DFT results

- Cu<sub>2</sub>MgTe<sub>2</sub> [P-3m1]: GGA-PBE volume 22.3 Å^3/atom
- Zn<sub>2</sub>SnGeAs<sub>4</sub> [I-4]: r²SCAN with spin-orbit coupling E<sub>inv</sub> (r2SCAN, negative for inverted bands) 0.37 eV